{"formula": "BaSr2Zn3O6", "sg": "C2, No. 5", "xc": "hybrid DFT (HSE06)", "energy of formation [eV/atom]": -2.13}
{"formula": "stannite Cu2HgGeTe4", "xc": "DFT (LDA)", "energy of formation [eV/atom]": -0.08}
{"formula": "CsScBiH", "sg": "P3m1, No. 156", "xc": "RPA@r²SCAN", "energy of formation [eV/atom]": -0.48}
{"formula": "ordered ScSe0.5Te0.5", "sg": "R-3m, No. 166", "xc": "MACE-MPA-0 (machine-learned potential)", "energy of formation [eV/atom]": -1.39}